First-principles data

Task: estimate the rev-vdW-DF2 result for CHCHCH adsorbed on Si-terminated C54-TiSi2(111) (remark: this method missed its lab check).
Answer: ΔE_form (ref. CH₄(g) and H₂(g)) 2.94 eV

Q: What does HISS give for Cl_i in a-In-Zn-O (In:Zn = 1:3) (relative to ½Cl₂ with EF at the conduction band minimum, for a site whose q = -1 configuration is chloride, Cl bridging Zn at 2.49 Å and In at 2.83 Å) (remark: a learned potential made the glass; not checked against measurements; one site in one model)?
A: The energy of formation for charge state -1 is -1.18 eV.

Q: What does HISS give for interstitial O in amorphous InGaZnO4 of low density (4.75 g/cm³) (at a site where it rests at charge 0 as a peroxide ion, with O bonded to Ga at 1.90 Å, In at 2.28 Å, and O bonded to Zn at 2.15 Å, In at 2.25 Å, In at 2.26 Å, Fermi level at the conduction band minimum, against ½O2) (remark: a learned potential made the glass; not checked against measurements, and a related check on crystals missed; one site in one model)?
A: The energy of formation for charge state 0 is 0.79 eV.

Q: What does rev-vdW-DF2 give for CHCHCHCHCHCO/Rh(111) (remark: this method missed its lab check)?
A: The reaction energy to form it from the gases CH₄, H₂O and H₂ is 5.29 eV.

Task: estimate the r²SCAN+rVV10//rev-vdW-DF2 result for CHCHCHCCCHO/Ru(101̄1) (remark: the same calculation in rev-vdW-DF2 missed its lab check).
Answer: reaction energy to form it from the gases CH₄, H₂O and H₂ 5.44 eV

Q: What does HISS give for interstitial Cl in amorphous In-Ga-Zn oxide (In:Ga:Zn = 1:4:1) (at a site where it rests at charge -1 as a chloride ion, with Cl bonded to Ga at 2.30 Å, In at 2.55 Å, Fermi level at the conduction band minimum, against ½Cl2) (remark: a learned potential made the glass; not checked against measurements; one site in one model; includes a lasting rearrangement of the glass)?
A: The energy of formation for charge state -1 is -1.39 eV.

Task: estimate the HSE06 result for O_i in amorphous Ga₂O₃ (site geometry at q = 0: peroxide, O(1)–Ga 1.97, 2.01 Å, O(2)–Ga 1.88, 2.12 Å, EF = EC, ½O₂ reference) (remark: a learned potential made the glass; not checked against measurements, and a related check on crystals missed; a single hole may be bound too weakly; one site in one model).
Answer: energy of formation for charge state -1 -0.23 eV

Task: estimate the r²SCAN+rVV10//rev-vdW-DF2 result for Al(N(CH₃)₃) on the Al/Sc-terminated Al₃Sc(111) surface (remark: the same calculation in rev-vdW-DF2 missed its lab check).
Answer: formation energy taking Al(s), CH₄(g), NH₃(g) and H₂(g) as the reference states 1.74 eV

Task: estimate the RPBE//rev-vdW-DF2 result for SiFCH₃/MoSi₂(101̄1) (hexagonal phase, Si termination) (remark: the same calculation in rev-vdW-DF2 missed its lab check).
Answer: formation energy ΔEf with respect to gaseous CH₄, SiH₄, HF and H₂ -1.06 eV

Task: estimate the DD-PBE0 result for F on O's site in amorphous In-Ga-Zn oxide (In:Ga:Zn = 5:1:6) (at an O site originally bonded to In at 1.99 Å, In at 2.19 Å, In at 2.20 Å, In at 2.24 Å, Fermi level at the conduction band minimum, against ½F2 and ½O2) (remark: a learned potential made the glass; not checked against measurements; one site in one model).
Answer: energy of formation for charge state +1 -0.44 eV and energy of formation for charge state -1 -0.03 eV

Task: estimate the r2SCAN result for the O-site N dopant in amorphous InGaZnO (In/Ga/Zn = 2/2/1) (n-type limit (EF at the CBM), chemical potentials set by ½N₂ and ½O₂, original first shell of the O site: Ga at 1.89 Å, In at 2.08 and 2.09 Å) (remark: a learned potential made the glass; not checked against measurements, and a related check on crystals missed; one site in one model).
Answer: energy of formation for charge state +1 4.46 eV and energy of formation for charge state -1 3.69 eV

Q: What does r2SCAN give for O_i in a-In-Ga-O (In:Ga = 3:1) (site geometry at q = 0: peroxide, O(1)–In 2.23, 2.24 Å, O(2)–In 2.07, 2.17 Å, EF = EC, ½O₂ reference) (remark: a learned potential made the glass; not checked against measurements, and a related check on crystals missed; one site in one model)?
A: The energy of formation for charge state 0 is 0.69 eV and the energy of formation for charge state -2 is -0.17 eV.